Calculated properties

Formula & Symmetry & Method & Formation energy [eV/atom] \\
\hline
Ba8PtAs2 & C2/m & DFT (r2SCAN) & -0.75 \\
LaMg4Cu2 & Cmmm & DFT (r2SCAN) & -0.10 \\
Ti2TeS2 & P21/m & DFT (r2SCAN) & -1.36 \\
Ti3Ir2Sn3 & P-62m & DFT (r2SCAN) & -0.56 \\
BaICl & Pnma & r2SCAN+rVV10 & -2.62 \\
Cu3NiCr8S16 & R3m & DFT (r2SCAN) & -0.89 \\
ZrTa5Nb6 & Immm & DFT (r2SCAN) & 0.04 \\
BaSrPd3P3 & Immm & DFT (r2SCAN) & -0.98 \\
Cd4Al6O12Te & I-43m & DFT (r2SCAN) & -2.55 \\
VNi3Ga2 & P4/mmm & DFT (r2SCAN) & -0.29 \\
ScTi4Pt5 & P4/mmm & DFT (r2SCAN) & -1.01 \\
Mg2RhIr5B2 & P4/mbm & DFT (r2SCAN) & -0.37 \\